{"formula": "ZrTiPd", "sg": "Amm2, #38", "xc": "DFT-r2SCAN", "K0 [GPa]": 133}
{"formula": "CaRh6Sn4", "sg": "P-6m2, #187", "xc": "r2SCAN+rVV10", "K0 [GPa]": 157}
{"formula": "Ba4Zn3Ga", "sg": "Pmm2, #25", "xc": "DFT-r2SCAN", "K0 [GPa]": 24}
{"formula": "CdAlSbTe", "sg": "Pmm2", "xc": "DFT-r2SCAN", "K0 [GPa]": 46}
{"formula": "Tm2GaSi", "sg": "P21/m, #11", "xc": "DFT-r2SCAN", "K0 [GPa]": 89}
{"formula": "Mn3SnC", "sg": "Pm-3m, #221", "xc": "DFT-r2SCAN", "K0 [GPa]": 95}
{"formula": "Mg5Te4S", "sg": "I-4, #82", "xc": "r2SCAN+rVV10", "K0 [GPa]": 42}
{"formula": "ScCr2SbO8", "sg": "Cm, #8", "xc": "r2SCAN+U", "K0 [GPa]": 164}
{"formula": "Sr2OsH6", "sg": "Fm-3m", "xc": "DFT-r2SCAN", "K0 [GPa]": 54}
{"formula": "PmAl3", "sg": "P63/mmc, #194", "xc": "DFT-r2SCAN", "K0 [GPa]": 71}
{"formula": "Cu2BeGeTe4", "sg": "I-42m, #121", "xc": "r2SCAN+rVV10", "K0 [GPa]": 59}
{"formula": "Rb2Ag2SnTe4", "sg": "Fmm2, #42", "xc": "r2SCAN+rVV10", "K0 [GPa]": 24}
{"formula": "Cu6Ag", "sg": "Immm, #71", "xc": "DFT-r2SCAN", "K0 [GPa]": 149}
{"formula": "CdAs2O6 (cadmium metaarsenate)", "sg": "P-31m, #162", "xc": "DFT-r2SCAN", "K0 [GPa]": 152}
{"formula": "SrAgGe2", "sg": "Pnma, #62", "xc": "DFT-r2SCAN", "K0 [GPa]": 58}
{"formula": "NiMnSb2O6", "sg": "C2/c, #15", "xc": "r2SCAN+U", "K0 [GPa]": 94}